DFT results

Q: What does harmonic transition-state theory on optB88-vdW//rev-vdW-DF2 give for hydrogen transfer from adsorbed SiHN(C(CH₃)(NCH₃))(CH₃) to the Ni/Si-terminated NiSi(111) surface leaving adsorbed SiN(C(CH₃)(NCH₃))(CH₃) (remark: the same calculation in rev-vdW-DF2 missed its lab check on barriers; the surface itself rearranges)?
A: The log10 of the backward rate constant in s⁻¹ (300 °C, per site at unit coverages) is 6.2.

Q: What does scalar-relativistic r2SCAN give for a free pair of neutral hydrogen and platinum atoms (state: lowest found, ratio: interaction energy / unscreened nuclear repulsion energy) (remark: not checked against measurements; lacks spin-orbit coupling, which matters here)?
A: The screening function (1 Å apart) is 0.00365, the screening function (1.1 Å apart) is 0.000400, the screening function (1.2 Å apart) is -0.00185 and the screening function (1.3 Å apart) is -0.00337.

Q: What does scalar-relativistic Hartree-Fock give for an isolated pair of neutral Ar and Ga atoms (lowest electronic state found, relative to the separate atoms) (remark: not checked against measurements)?
A: The interaction energy (1.1 Å apart) is 64.28 eV, the interaction energy (1.2 Å apart) is 44.13 eV, the interaction energy (1.3 Å apart) is 30.31 eV, the interaction energy (1.4 Å apart) is 20.90 eV, the interaction energy (1.5 Å apart) is 14.54 eV and the interaction energy (1.6 Å apart) is 10.24 eV.

Q: What does r2SCAN+rVV10//rev-vdW-DF2 give for the reaction Ti(N(CH3)2)N* → TiN* + N(CH3)2* on N/Ti-terminated TiN(100) (remark: the same calculation in rev-vdW-DF2 missed its lab check)?
A: The activation barrier from the adsorbed reactant is 2.03 eV.

Q: What does transition-state theory on optB88-vdW//r2SCAN+rVV10 give for the reaction Si-H* + SiHCl3 → Si-SiHCl2* + HCl on dimerized Si(100)-(2×1) surface saturated with one H atom per dimer atom (cell footprint 1.18 nm², gas pressure set to 10 Pa) (remark: r2SCAN+rVV10 missed its lab check on sticking probabilities; with estimated vibrations)?
A: The log10 of the rate constant of the reaction from the adsorbed state in s⁻¹ (250 °C) is -4.8.

Task: estimate the optB88-vdW//r2SCAN+rVV10 result for the reaction [C8H11O2Si]* + Ru(tmm)(CO)3 → [C8H11O2Si]Ru(tmm)(CO)2* + CO (Ru(tmm)(CO)3 = tricarbonyl(trimethylenemethane)ruthenium) at a full inhibitor layer of trimethoxy(phenyl)silane (bound by SiPh(OMe)3 + H* → SiC8H11O2* + CH4O; 2.1 per nm²), less one molecule per cell, on amorphous SiO2 with 4.1 OH per nm² (1.45 nm² cell) (remark: not checked against measurements; one patch of a glass that a learned potential made; the reference layer relaxed to a lower form; the separated products may be too high; the slab has a lower form).
Answer: reaction energy (from the separated reactants to the separated products) 1.11 eV

Task: estimate the RPBE//r2SCAN+rVV10 result for the reaction H(g) → H(surface) on initially clean AlN(101̄0) after adsorption of 4.3 H atoms per nm² (lateral cell area of 0.93 nm²) (remark: not checked against measurements).
Answer: mean reaction energy (from zero up to this coverage) -3.07 eV

Task: estimate the rev-vdW-DF2 result for Si₂Cl₆ on the bare tantalum (110) surface (adsorbed as the whole molecule, 0.81 per square nanometre) (remark: at best metastable, as a reacted form is lower in r2SCAN+rVV10).
Answer: shortest bond from adsorbate Cl to surface Ta 2.93 Å

Q: What does ωB97M-V//r2SCAN+rVV10 give for the reaction O-H* + Hf(MeCp)2Me2 → O-Hf(MeCp)2Me* + CH4 (Hf(MeCp)2Me2 = dimethylbis(methylcyclopentadienyl)hafnium) on amorphous Al₂O₃ surface with an OH density of 7.2 nm⁻² (lateral cell area: 2.22 nm²) (remark: r2SCAN+rVV10 missed its lab check on barriers; one patch of a glass that a learned potential made; the slab has a lower form)?
A: The transition-state energy (relative to the separated reactants) is -0.70 eV.

Task: estimate the RPA@PBEsol//r2SCAN+rVV10 result for acetylacetone (enol) adsorbed on Ru(0001), with a full layer of H in fcc hollows (adsorbed as the whole molecule, 0.99 per square nanometre) (remark: not checked against measurements).
Answer: adsorption energy (negative if bound) -0.50 eV

Q: What does PBEsol ΔSCF on r2SCAN+rVV10 geometries give for an N atom (in H5NSi3; bonded to 3 Si, and to Co of the surface) of reacted trisilylamine (split into H8NSi3 (on Co) and H (on Co)) on bare Co(0001) (coverage 1.19 per nm²) (remark: its lab check passed, but had no case like this; other products may be lower)?
A: The core-level N 1s binding energy (from the Fermi level, calibrated to one measured line) is 397.39 eV.

Q: What does ωB97M(2)//PBE0-D3(BJ) give for the gas-phase reaction WCl3(OiPr)3 → WCl3(OiPr)2 + OiPr (remark: not checked against measurements)?
A: The bond dissociation enthalpy at 298 K is 316.4 kJ/mol.

Task: estimate the ωB97M-V/SMD//B3LYP-D4 result for the aqueous cleavage of the B-O bond of [B(OH)F2-OSiH3]⁻ (a cluster model of borosilicate glass) by HF with H3O⁺ (3 further explicit waters, etchant at 1 mol/L, its parts already together, dissociative path) (remark: this method missed its lab check).
Answer: Gibbs energy barrier at 25 °C (largest rise from the reactants or any minimum reached first) 41.9 kJ/mol and log10 of the Eyring rate per bond in s⁻¹ (25 °C, 1 mol/L of preassociated etchant) 5.4

Task: estimate the DFT-LDA result for polar orthorhombic (Pca21) HfO2 with Sc on 6.25% of the cation sites and compensating vacancies on 1.56% of the O sites ((111) film at +2% biaxial strain, one quasi-random Hf30Sc2O63 cell, single domain, axis 1 the long one and 3 along the polarization as counted from fluorite) (remark: not checked against measurements).
Answer: elastic constant C44 81 GPa, elastic constant C55 75 GPa and elastic constant C66 114 GPa

Task: estimate the one-shot HSE06 on r2SCAN+rVV10 orbitals and geometries result for an unsupported (001) thin film of I41/amd anatase TiO₂ with a thickness of 6 metal-atom layers ((2×2) cell, peroxide-type oxygen coverage of 2 added O per 57 Å² on each side) (remark: not checked against measurements; these methods wrongly put other TiO2 phases below rutile).
Answer: energy relative to the bulk rutile (P42/mnm) phase and free O2 at 0 K 261.7 meV per cation and energy of the crystal that it was cut from relative to the bulk rutile (P42/mnm) phase -90.5 meV per cation

Q: What does r2SCAN meta-GGA give for a substitutional W impurity at the Zr site in rhombohedral lead zirconate titanate 50/50 [R3m] (remark: the spin is unsure)?
A: The unpaired electrons (charge +2) is 0.0, the unpaired electrons (charge +1) is 1 and the local moment on the W atom (charge +1, in its PAW sphere) is 0.66 μB.